Computed values

According to linear response in PBEsol, Re$_2$Al$_3$Ge [P4mm] has an electron-phonon coupling strength of 0.92.